ferroelectric orthorhombic HfO2, silicon–fluorine defect pair (Si_Hf–F_O), charge +1, at a 3-fold site of O, C1 symmetry, local vibrational mode: the highest of 3; r2SCAN meta-GGA; share of the mode's kinetic energy (on the defect's Si): 0.44; share of the mode's kinetic energy (on an O 1.62 Å from the defect's Si): 0.36; share of the mode's kinetic energy (on an O 1.64 Å from the defect's Si): 0.14; share of the mode's kinetic energy (on an O 1.63 Å from the defect's Si): 0.02
amorphous In-Ga-Zn oxide (In:Ga:Zn = 1:3:2), Ga atom (bonded to 6 O; to 5 O without the defect; 3.99 Å from the defect) at an O vacancy (charge 0; the missing O was bonded to 1 In and 2 Zn; nearest metals Zn at 1.8 Å, In at 1.8 Å, Zn at 1.8 Å, In at 3.4 Å and In at 3.4 Å); HSE06 on r²SCAN geometries (remark: such values missed their lab check; a learned potential made the glass); quadrupole coupling C_Q of ⁷¹Ga: -21.9 MHz
reconstructed, initially clean β-Si3N4(0001) surface with 2.7 adsorbed H atoms per nm², reaction 1/2 H2(g) → H(surface), 1.50 nm² cell; RPBE//r²SCAN+rVV10 (remark: not checked against measurements; its edge-sharing tetrahedra may be unusually reactive); mean reaction energy (from zero up to this coverage): -1.23 eV
Ga2O3 in the amorphous state, O atom (bonded to 3 Ga; 3.69 Å from the defect) at interstitial H (charge -1; as a hydroxyl; nearest metals Ga at 2.4 Å, Ga at 2.6 Å, Ga at 2.6 Å, Ga at 2.7 Å and Ga at 2.8 Å); LAK on r²SCAN geometries (remark: such values missed their lab check; a learned potential made the glass; metals trap two of the electrons; includes a lasting rearrangement of the glass); quadrupole coupling C_Q of ¹⁷O: 5.23 MHz
bare (11-20) face of 4H-SiC, Hf atom (bonded to 4 Cl, and to C of the surface) of intact adsorbed HfCl4, coverage 0.93 per nm²; r²SCAN+rVV10; shortest bond length Hf-Cl: 2.32 Å; longest bond length Hf-Cl: 2.59 Å; bond length Hf-C (to the surface): 2.17 Å; height above the adsorbate-free surface's top heavy atom: 2.1 Å
reaction [Co(C3H4N2)(H2O)5]³⁺ + C3H4N2 ⇌ [Co(C3H4N2)2(H2O)4]³⁺ + H2O in aqueous solution, ligand, in any protonation state: pyrazole; ωB97M-V/SMD//B3LYP-D4 with no outer waters (remark: this method missed its lab check; the method's mean absolute error on like measurements is 9.3 log units); log10 of the binding constant at 25 °C: 7.3; standard Gibbs energy of reaction at 25 °C: -41.6 kJ/mol
pristine Al(110) after an uptake of 8.9 O atoms nm⁻², recoil ejection of O from the surface, kick along the outward normal to the O atom, which has 2 O-Al bonds to the surface and is outermost, 0.90 nm² cell at 0 K; r²SCAN+rVV10 on r²SCAN geometries (remark: the same calculation in r2SCAN missed its lab check on differences between elements' cohesive energies); frozen-atom removal energy (to take neutral O far away with every atom frozen): 8.72 eV
gas-phase dissociative electron attachment e⁻ + MoCl5(OSiMe3) → MoCl5⁻ + OSiMe3; PBE0-D3(BJ)//ωB97X-D3(BJ) (remark: not checked against measurements); thermochemical threshold energy at 0 K: -1.60 eV